First-principles data

r²SCAN+SOC predicts that the rhombohedral Ca₂BiSb(112̄0) surface in R3m, no. 160 (7.3 Å film) has an IP of 3.8 eV.
r²SCAN predicts that the rhombohedral ordered InTe₀.₅Se₀.₅(112̄0) surface in R3̄m, no. 166 (6.4 Å film) has a workfunction of 4.6 eV.
r²SCAN+D3(BJ) gives Cd replacing Zn in orthorhombic Cu₂ZnSiS₄ (1 in 4) a substitutional energy of 0.4 eV.
rMS-RPBEl gives the monoclinic BaPt₂GeBi(010) surface in P2₁/m, no. 11 (9.3 Å film) (remark: doubtful: it includes the strain energy of another functional's geometry) a surface energy σ of 0.6 J/m².
MACE-MPA-0 (machine-learned potential) gives a neutral C interstitial defect in tetragonal Hf₄Mn in I4/m, no. 87 (25-atom cell, Hf-rich) an E_form of -1.3 eV.
HSE06 predicts that a neutral H interstitial defect in trigonal Zr₆VSb₂ in P31m, no. 157 (27-atom cell, from the pure elements) (remark: doubtful: it includes the strain energy of another functional's geometry) has an E_form of -0.8 eV.
LDA gives Cu6BiPS8 in F-43m a DOS within ~0.4 eV of E_F of 0.367 states/eV per atom.
PBEsol gives Pt replacing Sb (3-fold site) in stibnite Sb₂S₃ in Pnma, no. 62 (1 in 16) (remark: doubtful: it includes the strain energy of another functional's geometry) a substitutional energy of 0.8 eV.
r²SCAN gives triclinic CsPbInBrCl₅ in P1, no. 1 an average electron effective mass of 1.18 m_e.
rVV10 gives Si replacing Al (site 2 of 3) in hexagonal ordered In₀.₂₅Al₀.₇₅Te in P6₃mc, no. 186 (1 in 18) (remark: doubtful) a total spin moment m_s of the cell of 0.333 μB and a largest on-site spin moment of 0.047 μB.
HSE06 predicts that a neutral vacancy on the N sublattice (site 3 of 4) in orthorhombic ordered Sc₀.₈₇₅Al₀.₁₂₅N in Pmmm, no. 47 (32-atom cell) has a calculated max. energy gap near E_F of 0.422 eV and a calculated occupied-unoccupied gap of 0.000 eV.
r²SCAN predicts that the (11-20) surface of Ba4IrCuZn2 in P-6m2 (8.9 Å film) has an average distance from each atom to its closest neighbor of 2.818 Å, a vertical distance between the film's topmost and bottommost nuclei of 6.939 Å and a minimum interatomic distance of 2.440 Å.
PBEsol predicts that Co substituting for Rh in Ru5Rh2Al7 in P2/m (1 in 4) has a DOS within ~0.4 eV of E_F of 0.637 states/eV per atom.
TASK gives the (100) surface of CaGa2SiN4 in I-42m (7.4 Å film) an IP of 5.2 eV.
LDA gives tetragonal Ti₄CuZn in P4/mmm, no. 123 (remark: doubtful: it includes the strain energy of another functional's geometry) a formation enthalpy of -0.1 eV atom⁻¹.
r²SCAN gives Ba2Ir3O8 in C2/m a minimum interatomic distance of 1.986 Å.
r²SCAN+SOC gives the cubic PtGaGe(110) surface in F4̄3m, no. 216 (10.5 Å film) a surface energy σ of 1.1 J/m².
BEEF-vdW predicts that orthorhombic Fe₄Co₃NiB₄ in Amm2, no. 38 has a DOS within ~0.4 eV of E_F of 0.856 states/eV per atom, a near-E_F spin polarization of -38.43 % and a largest on-site spin moment of 2.070 μB.
HSE06 predicts that Cu2HgSiS2Te2 in Fmm2 (remark: doubtful: a reported test of magnetic order or of stability may not show what is said of it) has a calculated bandgap of 0.8 eV.
revTPSS gives monoclinic Ga₇P₄As₃ in Cm, no. 8 a calculated max. energy gap near E_F of 1.340 eV and a calculated occupied-unoccupied gap of 1.340 eV.
PBEsol+SOC predicts that SmRh2Si2 in Fmmm has a DOS within ~0.4 eV of E_F of 1.623 states/eV per atom.
HSE06 predicts that the cubic RhAuCuZn(110) surface in F4̄3m, no. 216 (8.5 Å film) has a DOS within ~0.2 eV of E_F of 0.191 states/eV per atom.
rev-vdW-DF2 gives Si replacing As in hexagonal ordered AlP₀.₅As₀.₅ in P6̄m2, no. 187 (1 in 9) (remark: doubtful: it includes the strain energy of another functional's geometry) a substitutional energy of 1.2 eV.
r²SCAN+D3(BJ)-ATM+SOC gives a neutral Pd-on-Pt antisite defect in orthorhombic La₄PtPd₃ in Pmm2, no. 25 (32-atom cell) a DOS within ~0.4 eV of E_F of 0.743 states/eV per atom.
PBEsol predicts that a (101) film of Pd4Ag3 (about 8 Å thick ({771} on the underlying cubic axes), with Au for the outermost Ag) has a workfunction of 4.9 eV.
LDA gives a 2D sheet of monoclinic ordered MoSe₁.₅Te₀.₅ in P2/m, no. 10 (2 layers) an electron affinity (EA) of 3.9 eV.
WC predicts that the tetragonal LaRhGeO(100) surface in P4/nmm, no. 129 (6.2 Å film) has a DOS within ~0.2 eV of E_F of 0.402 states/eV per atom.
LDA predicts that the orthorhombic Cs₂Se(010) surface in Fdd2, no. 43 (14.4 Å film) has an electron affinity (EA) of 1.3 eV.
HSE06 predicts that the orthorhombic Cs₂PdSb₂(010) surface in Cmcm, no. 63 (22.6 Å film) has a calculated smallest valence-to-conduction band gap at the same k-point of 1.587 eV.
r²SCAN gives Ag replacing Mg in orthorhombic MgSO₄ in Pmn2₁, no. 31 (1 in 4) a calculated max. energy gap near E_F of 4.797 eV and a calculated occupied-unoccupied gap of 0.465 eV.
HSE06 gives the (110) surface of Mg3La4Sc in P4/mmm (8.2 Å film) (remark: doubtful: it includes the strain energy of another functional's geometry) a surface energy σ of 0.9 J/m².
PET-OMAD-S (machine-learned potential) predicts that tetragonal TiPdAu in I4mm, no. 107 has an elastic stiffness c44 of 76.31 GPa and a ν_H of 0.370.